Simulation summary

crystal	system	functional	e²Qq/h of ¹¹⁵In [MHz]	net spin within the atom's Voronoi cell [electrons]
cubic In₂O₃	nearest-neighbor N_O–N_O pair, charge +3, spin 1/2, about C1 symmetry, nucleus: In with 5 O at 2.09 to 2.20 Å and 1 N at 2.45 Å, 2.45 Å from the atom with the most spin	PBEsol on HSE06 geometries	235	0.029